- titanium solute at the Σ9 (114)[11̄0] coincidence-site-lattice symmetric tilt boundary in bcc tungsten, substituting for W 3.6 Å from the boundary plane, one solute atom per 0.85 nm²: r²SCAN (remark: this method missed its lab check) E_seg relative to a substitutional site in bulk W (negative if bound) 0.25 eV